Simulation summary

[r2SCAN meta-GGA] amorphous InZnO_x (In/Zn = 1/2), O atom (bonded to 2 In and 2 Zn; 2.97 Å from the defect) at an O vacancy (charge 0; the missing O was bonded to 2 In and 2 Zn; nearest metals Zn at 1.7 Å, In at 2.1 Å, In at 2.1 Å, Zn at 2.7 Å and Zn at 3.3 Å) (remark: such values missed their lab check; a learned potential made the glass; it may ionize in a larger cell): C_Q(¹⁷O) = 2.37 MHz, ηQ = 0.66
[r2SCAN meta-GGA] Ge at the coincidence interface of Rh(111) with β-Si3N4(0001), one solute atom per 1.56 nm², matched at 25:3 surface cells, rotated by 30°, Si3N4 strained by 2% and 2% (remark: this method missed its lab check; an idealized interface, with no sites tried inside the Si3N4; the host has moments that may be an artifact; the fracture surfaces are metastable; includes a transfer of charge that parted faces wouldn't have): Rice-Wang strengthening energy per solute atom (positive = strengthening, negative = embrittling), solute remaining on the Si3N4 surface = 1.71 eV, change in Griffith work of interfacial separation due to the solute, per unit area, solute on the Si3N4 free surface after cleavage = 0.18 J m⁻²
[r2SCAN + one-dimensional multiphonon theory with HSE06 coupling] indium gallium zinc oxide (P2/m), vacant zinc site next to nitrogen on the oxygen site (Vac_Zn–N_O), cation-ordered structure, O site coordinated by 2 Ga + 2 Zn (mean distance 1.99 Å), total magnetic moment 2 μB for q = +1 and 1 μB for q = 0 (remark: one charge is never the lowest (negative U); other routes probably dominate; such values missed their lab check badly, and real capture can be far faster): direct multiphonon-emission cross section for conduction-band electron capture at 300 K, q = +1 = 1.7e-18 cm²
[r2SCAN+rVV10//rev-vdW-DF2] HfCpNCl adsorbed on Hf/N-terminated HfN(100) (remark: the same calculation in rev-vdW-DF2 missed its lab check): formation energy (reference states: Hf(s), CH4(g), HCl(g), NH3(g), H2(g)) = 1.14 eV
[r2SCAN+rVV10] t-Hf0.5Zr0.5O2 (101) slab in vacuum (P42/nmc, 6 cation layers), hkl for a, b, c = 3.6, 3.6, 5.2 Å, Hf and Zr on alternating planes, no adsorbates, 2 Sc_Hf and 1 V_O in each 45 Å² surface cell, dopants in the first subsurface cation layer (remark: not checked against measurements; the doped film is only metastable; the k-mesh can miss a band edge): ionization potential (IP) at the face nearest the dopants = 6.17 eV, ionization energy at the surface far from the dopants = 7.15 eV, surface electron affinity on the side of the slab closer to the dopants = 1.87 eV, electron affinity (EA) at the face farther from the dopants = 2.84 eV, calculated Eg (counting any surface states) = 4.30 eV
[r2SCAN ΔSCF on r2SCAN+rVV10 geometries] GaAs(110) with one OH adsorbed at each top-layer Ga site and one H at each top-layer As site, W atom (in F5W; bonded to 5 F, and to O of the surface) of the adsorbed product of the step O-H* + WF6 → O-WF5* + HF, areal coverage of 0.74 per square nanometer (remark: its lab check passed, but had no case like this; the surface is metastable, as it has a lower form; its calibration, in a metal, may not carry over; the product may have lower forms; less sure, as electrons probably drifted into a level that the hole pulls down; functionals disagree widely; less sure for a transition metal in a compound): W 4f7/2 BE (vs. E_vac of the adsorbate-free surface, one-point calibration to experiment) = 41.11 eV
[HSE06 on r2SCAN geometries] amorphous In-Ga-Zn oxide (In:Ga:Zn = 1:3:6), Ga atom (bonded to 4 O at 1.83 to 1.91 Å) (the higher in coupling of 2 such), defect-free, quenched sample 5 (remark: such values missed their lab check; a learned potential made the glass): ⁷¹Ga quadrupolar coupling constant C_Q = 14.0 MHz
[GGA-PBEsol] perovskite-phase KNbO3, (110)-oriented film under 0% biaxial strain, space group R3m, pseudocubic setting with a ≤ b (remark: the same calculation in PBEsol on the r2SCAN+rVV10 structure missed its lab check; one mode may be slightly unstable): clamped-ion permittivity ε∞,a = 5.51, clamped-ion permittivity along the b axis = 5.51, ε∞ along c = 5.52
[optB88-vdW//rev-vdW-DF2] MoCl5 adsorbed on Mo(321) precovered with 10.8 H per nm², 1.11 nm² cell (remark: the same calculation in rev-vdW-DF2 missed its lab check on clean surfaces; it may split as it lands; an adsorbed state may be short-lived): weakening of adsorption relative to the clean surface (positive if weaker) = 1.77 eV
[r2SCAN with a full core hole] amorphous InGaO_x (In/Ga = 1/2), O atom (neighbours Ga at 1.81 Å (which has 4 O), Ga at 1.83 Å (4 O), In at 2.21 Å (5 O)), undefected host, quenched structure no. 3, broadening width 1 eV, energies corrected to reproduce the experimental peak in ZnO (remark: such values missed their lab check; a learned potential made the glass): photon energy at which the O K-edge absorption cross section first reaches 0.25 Mb = 532.85 eV, center of mass of the O K-edge XAS spectrum between 528 and 548 eV = 538.65 eV, O K-edge absorption peak energy (single peak) = 534.6 eV
[optB88-vdW//rev-vdW-DF2] the reaction HCHO* → CH2* + O* on Ir(111) precovered with 1.9 (Cp) per nm², 1.61 nm² cell (remark: not checked against measurements; an adsorbed state may be short-lived; the layer has a lower arrangement that the search missed): ΔE of reaction with adsorbates at infinite separation = -0.10 eV
[r2SCAN meta-GGA] gallium(III) antimonide (F-43m), hydrogen interstitial at the Sb-core 90-degree Shockley partial, Burgers vector 1/6⟨112⟩, line along ⟨110⟩, glide plane (111), core structure: glide set, with the double-period reconstruction, one defect per 17.3 Å of line (remark: this method missed its lab check in Si; includes the potential of a charged line, which depends on the cell): binding energy to the dislocation (positive = attractive) for a mid-gap Fermi level, charge state -1 at the core and +1 in the bulk = 0.99 eV, defect–dislocation interaction energy at defect charge q = -1, with attraction counted as positive = 1.19 eV